First-principles data

| Crystal | Symmetry | Case | Method | Result |
|---|---|---|---|---|
| LuYO4 | Cm | - | G0W0@r²SCAN (with r²SCAN's spin-orbit coupling added) | theoretical smallest direct gap from G0W0 with spin-orbit coupling 6.52 eV; theoretical difference between the direct and fundamental band gaps (G0W0+SOC) 0.16 eV |
| CsLaSi4 | P-3m1 | - | r2SCAN | theoretical electronic band gap 0.00 eV |
| AlHf6Ge16AsO48 | P1 | no spin | r2SCAN | crystal density 5.33 g cm⁻³; cohesive energy per atom 5.61 eV atom⁻¹ |
| GeNb7S16 | P-1 | - | r²SCAN+rVV10 | crystal density 4.28 g cm⁻³; ΔE vs. competing phases 68 meV atom⁻¹; cohesive energy per atom 5.25 eV atom⁻¹ |
| MoCu3AsSe3 | Pma2 | - | SCAN | mean atomic volume 21.4 Å³ per atom |
| ZnBe4Se5 | I-4 | - | r2SCAN | enthalpy of formation -0.91 eV atom⁻¹ |
| Be2ZnCdTe4 | Pmn2_1 | - | r²SCAN+rVV10 | enthalpy of formation -0.46 eV atom⁻¹ |
| MgCs2Br2Cl2 | I4/mmm | - | HSE06 | theoretical Eg^dir 5.57 eV |